Calculated properties

the gas-phase reaction GaH3(NCMe) → GaH3 + MeCN, NCMe: acetonitrile
functional: a collision-limit estimate on ωB97M-V//PBE0-D3(BJ)
remark: not checked against measurements
upper limit of log10 k∞ (k∞ in s⁻¹) at 200 °C: 10.3
upper limit of log10 k∞ (k∞ in s⁻¹) at 300 °C: 11.3
upper limit of log10 k∞ (k∞ in s⁻¹) at 400 °C: 12.1